LiAuF4 [C2/c], holes
functional: r2SCAN + SOC
remark: The holes are so heavy that they may hop rather than move in bands, which the calculation assumes
(S²σ/τ)_max at T = 300 K: 13 ×10¹⁰ W/(m K² s)
(S²σ/τ)_max at T = 600 K: 13 ×10¹⁰ W/(m K² s)
(S²σ/τ)_max at T = 900 K: 11 ×10¹⁰ W/(m K² s)